First-principles data

| crystal | symmetry | system | theory | result |
|---|---|---|---|---|
| Ca4Ni4Si3Ge | R3 | - | v2-sregTM | electronic density of states near the Fermi level (within about 0.4 eV) 0.386 states/eV per atom |
| LiSc2BiO6 (lithium scandium bismuth oxide) | No. 146 | R3 order with 75% unlike pairs | MACE-MPA-0 (machine-learned potential) | cell volume per atom 12.5 Å³/atom |